r2SCAN gives IrCo2 (P-3m1) (uniaxial [0001] strain of +1.2%) (remark: not the ground state) a density of states within about 0.2 eV of the Fermi level of 1.009 states/eV per atom, a mean Fermi velocity of 3.686 10⁵ m/s, a spin polarisation near the Fermi level of -58.17 % and a largest spin moment on one atom of 2.035 μB.